Computed values

Calculations on the (001) surface of Ruddlesden-Popper Ba2SnO4 (space group I4/mmm) (19.8 Å film) with LDA yield a mean distance to the nearest neighbour of 2.221 Å, a distance between the film's outermost nuclei of 17.18 Å and a shortest distance between two atoms of 2.022 Å.
With PBE+D3(BJ), we obtain for a nanosheet of MoSeTe (space group R3m) (5 ML) a mean distance to the nearest neighbour of 2.598 Å, a height between the outermost atoms of 29.84 Å and a mean spacing of the layers of 6.586 Å.